Calculations on a Zn atom (bonded to 4 O at 1.93 to 2.00 Å) in amorphous Ga-Zn-O with Ga:Zn = 2:1 (sample 1, generated by quenching, no defect introduced) with HSE06 on r2SCAN geometries (remark: such values missed their lab check; a learned potential made the glass) yield a ⁶⁷Zn quadrupolar coupling constant C_Q of -10.2 MHz.
Calculations on the reaction TeOCl(g) + e⁻ → TeO⁺(g) + Cl(g) + 2e⁻ with CCSD(T)//ωB97X-D3(BJ) (remark: not checked against measurements) yield a 0 K thermochemical threshold energy of 11.66 eV.
With transition-state theory on r2SCAN+rVV10, we obtain for the etch step *WO2 + *F → WO2F(g) (the W is an adatom, and takes F from the terrace) on W(110) with 0.9 F per nm² on its terrace (1.13 nm² cell) (remark: not checked against measurements; a higher saddle may lie on the way; the products lie above the transition state) a log10(k [s⁻¹]) of the activated step at 25 °C of -2.6, a log10(k [s⁻¹]) of the activated step at 250 °C of 3.9 and a log10(k [s⁻¹]) of the activated step at 600 °C of 7.4.
With HSE06//r2SCAN+rVV10, we obtain for the removal of one surface atom as SiCl(g) on (100)-(2×1) Si₀.₅Ge₀.₅ with a single H on each dimer atom, after trading 0.8 H per nm² for Cl (cell area 1.23 nm²) (remark: not checked against measurements; an upper bound; one random arrangement of the alloy) an E_removal (easiest site found, any ligands from the surface) of 5.52 eV.